First-principles data

We ran r²SCAN+rVV10 on an O atom (bonded to C and Si; O-C 1.42 Å, O-Si 1.64 Å) of intact adsorbed Si(OEt)4 on amorphous HfO2 with 6.7 OH per nm² (coverage 0.84 per nm²) (remark: one small patch, and a learned potential made the glass; a bond of the surface opens) and found that its height along the surface normal, measured from the adsorbate-free slab's topmost heavy atom is 0.6 Å.
When an F atom (bonded to Ta of the surface; F-surface Ta 1.88 Å) of reacted NF3 (split into N (on Ta) and 3 × F (on Ta)) on clean cubic TaN(100) in a distorted geometry (coverage 0.65 × 10¹⁴ cm⁻²) is calculated with r²SCAN+rVV10 (remark: the thin slab distorts; the surface is metastable, as it has a lower form; other products may be lower), the height along the surface normal, measured from the adsorbate-free slab's topmost heavy atom is 1.5 Å.
When an F atom (bonded to Ta; F-Ta 1.88 Å) of intact adsorbed TaF5 on uncovered (0001) face of ruthenium (coverage 0.99 × 10¹⁴ cm⁻²) is calculated with r²SCAN+rVV10, the height along the surface normal, measured from the adsorbate-free slab's topmost heavy atom is 4.2 Å.
When an F atom (in a molecule with no bond to the surface; bonded to C; F-C 1.36 Å; one of 2 alike) of intact adsorbed hexafluorobutadiene on amorphous SiO2 with 4.1 OH per nm² (coverage 0.69 per nm²) is calculated with r²SCAN+rVV10 (remark: one small patch, and a learned potential made the glass; the surface is metastable, as it has a lower form), the height along the surface normal, measured from the adsorbate-free slab's topmost heavy atom is 0.1 Å.
When an F atom (bonded to S; F-S 1.67 Å; one of 2 alike) of intact adsorbed SF4 on bare Ir(111) (coverage 0.98 per nm²) is calculated with r²SCAN+rVV10 (remark: at best metastable, as a reacted form is lower), the height along the surface normal, measured from the adsorbate-free slab's topmost heavy atom is 2.6 Å.
We ran r²SCAN+rVV10 on an F atom (bonded to Mo; F-Mo 1.83 Å; one of 2 alike) of intact adsorbed MoF6 on uncovered (111) face of copper (coverage 1.14 × 10¹⁴ cm⁻²) and found that its height along the surface normal, measured from the adsorbate-free slab's topmost heavy atom is 4.2 Å.